Computed values

DFT-HSE06 gives Cu2ZnGa2Se4S [Cm] a median of the energy distribution of optical transitions of 5.878 eV. DFT-HSE06 gives the Zr_{V} defect (site 2 of 3) in Ba5V5O14 [P-3m1] (sublattice concentration 1/5) (remark: doubtful) a total spin magnetic moment of the cell of 4 μB and a max. atomic spin moment ms of 2.309 μB. SG4 predicts that the Mn_{Ru} defect in Hf2MoRu [P4/mmm] (sublattice concentration 1/8) has an average DOS within approximately ±0.4 eV of the Fermi level of 0.922 states/eV per atom. DFT-r2SCAN predicts that Cu substituting for Mn in MoMnFeAl [F-43m] (1 in 8) has an average DOS within approximately ±0.4 eV of the Fermi level of 0.394 states/eV per atom.